Calculated properties

## Rb₂Na₂Mg₃ZnAs₄ (#42)
DFT-HSE06 results
energy of mixing from RbNaMg2As2 and RbNaZn2As2 in the P4mm structure: -0.896 meV/atom